{"formula": "thermal atomic layer deposition of NiSi on the Ni/Si-terminated (111) surface of NiSi by sequential exposure to Ni(acac)2, SiCl4 and H2", "case": "doses: 10 Pa for 2 s then 100 Pa for 10 s then 100 Pa for 10 s, with 5 s purges, acac: acetylacetonate", "xc": "a mean-field microkinetic model on RPBE//rev-vdW-DF2 (worse than guessing on published processes)", "remark": "this model missed its lab check; growth from the precursor alone may be false; the model has no sink for the precursor's carbon, so any that stays limits growth; saturation is unsure, as dense layers rebuild the surface; no growth of NiSi; that may be false, as this functional puts deposition too far uphill", "net Ni GPC at 100 °C [atoms/nm²]": 0.00, "net Si GPC at 100 °C [atoms/nm²]": 0.00, "net Ni GPC at 200 °C [atoms/nm²]": 0.00, "net Si GPC at 200 °C [atoms/nm²]": 0.00, "net Ni GPC at 300 °C [atoms/nm²]": 0.00, "net Si GPC at 300 °C [atoms/nm²]": 0.00}